LDA gives CrMgO<sub>3</sub>(10-11) surface in R-3 (8.2 Å film) a largest spin moment on one atom of 2.366 μB. r2SCAN gives neutral P on the Rh site (site 2 of 2) in LaP<sub>2</sub>Rh<sub>2</sub> in P3<sub>2</sub>21 (30-atom cell) a density of states within about 0.4 eV of the Fermi level of 0.498 states/eV per atom.